First-principles data

Task: estimate the one-shot HSE06 on r2SCAN+rVV10 orbitals and geometries result for a free-standing (001) film of 12 cation layers cut from polar orthorhombic (Pca21) Hf0.5Zr0.5O2 (polar axis c, Hf and Zr in alternate planes, with 1 × (F⁻ added on the positive face and O replaced by F on the negative face) per 26 Å² cell) (remark: this method missed its lab check; the k-mesh can miss a band edge).
Answer: ionisation energy (from the bulk band edge, polarization's positive face) 7.67 eV and ionisation energy (from the bulk band edge, polarization's negative face) 8.13 eV

Task: estimate the rev-vdW-DF2 result for F out-diffusion at the Ni/Si-terminated NiSi(111) surface (axes b < a < c, the most weakly bound atom of an adsorbed layer of 5.2 F atoms/nm² (4 per cell), with the others left on the surface, from its most stable site up to 2.15 Å deep to that on the surface) (remark: not checked against measurements; metastable, as a structure with another adatom moved lies lower; a whole plane shifted sideways, so it may depend on the slab's size; only for the fall into a nearer minimum, so the whole way out may be far slower; the saddle leads to a state with another adatom moved).
Answer: rate prefactor (300 °C) 5.6e+12 s⁻¹

Q: What does r2SCAN+rVV10 give for ZrO2:Gd (Pca2₁, 6.25% cation-site substitution, 1.56% of O sites vacant for charge balance) (one Zr30Gd2O63 quasi-random supercell as a single-domain (111) film, equibiaxial strain of +2%, Voigt axes set with 1 on the long axis and 3 on the polarization vector counted from the fluorite structure) (remark: not checked against measurements)?
A: The elastic constant C44 is 67 GPa, the elastic constant C55 is 51 GPa and the elastic constant C66 is 88 GPa.

Q: What does ωB97M-V//ωB97X-D3(BJ) give for the reaction IrOBr⁺(g) → IrBr⁺(g) + O(g) (remark: not checked against measurements; unsure, as CCSD(T) disagrees)?
A: The dissociation energy at 0 K is 3.89 eV.

Q: What does ωB97M-V//ωB97X-D3(BJ) give for the gas-phase dissociation GaMePh⁺ → GaPh⁺ + CH3 (remark: not checked against measurements)?
A: The dissociation energy at 0 K is 3.22 eV.

Q: What does transition-state theory on r2SCAN+rVV10 give for HfI4 adsorbed on a full inhibitor layer of aniline (bound by aniline + OH* → C6H6N* + H2O; 4.2 per nm²), less one molecule per cell, on OH-terminated amorphous HfO2 (6.7 OH nm⁻²) (at a gas pressure of 10 Pa, in a 1.19 nm² simulation cell) (remark: not checked against measurements; one patch of a glass that a learned potential made; with estimated vibrations)?
A: The log10 of the equilibrium fractional coverage by the intact molecule, ignoring reactions (250 °C) is -8.3.

Task: estimate the rev-vdW-DF2 result for the reaction CH3C(C)C(C)CHCHCC* → CH2C(C)C(C)CHCHCC* + H* on Ru(0001) (remark: this method missed its lab check).
Answer: activation barrier from the adsorbed reactant 0.79 eV

Task: estimate the r2SCAN-D4//ωB97X-D3(BJ) result for the gas-phase dissociation Hf(NEt2)3 → Hf(NEt2)2 + NEt2 (remark: not checked against measurements).
Answer: bond dissociation energy at 0 K 4.12 eV

Q: What does CCSD(T)//PBE0-D3(BJ) give for the gas-phase reaction Ba(NEt2)2 → BaH(NEt2) + EtN=CHMe (remark: not checked against measurements)?
A: The reaction enthalpy at 298 K is 156.9 kJ/mol.

Q: What does RPBE on r2SCAN geometries give for Ag on Re's site in Re (P63/mmc) (remark: not checked against measurements)?
A: The solution energy (against bulk Ag) is 1.85 eV.

Task: estimate the r²SCAN result for Si-doped, O-deficient polar orthorhombic Pca2_1 ZrO2 with Si on 3.12% of cation sites and uncompensated vacancies on 1.56% of O sites (fully relaxed, one Zr31SiO63 SQS, lowest unconstrained polarization switching pathway found for 32 f.u.) (remark: not checked against measurements; may be too low; the saddle is unconfirmed; a path that begins at a vacancy wasn't tried).
Answer: switching barrier 58.9 meV per formula unit

Task: estimate the harmonic transition-state theory on r2SCAN+rVV10//rev-vdW-DF2 result for the reaction Al(C2H5)Cl* → AlCl* + C2H5* on Al/Rh-terminated RhAl(110) (remark: the same calculation in rev-vdW-DF2 missed its lab check on barriers).
Answer: log10 of the forward rate constant in s⁻¹ (200 °C) 8.0, log10 of the forward rate constant in s⁻¹ (300 °C) 8.7, log10 of the forward rate constant in s⁻¹ (400 °C) 9.2 and log10 of the backward rate constant in s⁻¹ (300 °C, per site at unit coverages) 9.1